crystal & case & functional & remark & smallest-magnitude principal value of the ⁷⁵As hyperfine tensor [MHz] & ⁷⁵As principal hyperfine coupling constant of intermediate magnitude [MHz] & ⁷⁵As principal hyperfine coupling constant of largest magnitude [MHz] \\
\hline
zinc-blende gallium monoarsenide & Hf on the Ga site, charge 0, spin 1/2, about D2 symmetry, nucleus: As with 4 Ga at 2.44 to 2.46 Å, 6.23 Å from the atom with the most spin, mean of 4 alike & DFT-HSE06 & the isotropic part lacks core polarization; in a test radical the isotropic part was over 25% off the all-electron value & 12.4 & 12.9 & 16.3 \\